[r2SCAN on HSE06 geometries] bixbyite In2O3 [Ia-3], Rh_In, charge +1, spin 1/2, on the In site with 6 O at a mean 2.18 Å, about Ci symmetry, nucleus: In with 6 O at 2.11 to 2.29 Å, 3.34 Å from the atom with the most spin, mean of 2 alike (remark: the isotropic part lacks core polarization): isotropic part of the ¹¹⁵In hyperfine interaction = 83.6 MHz, b(¹¹⁵In) (A∥ = a + 2b) = 6.66 MHz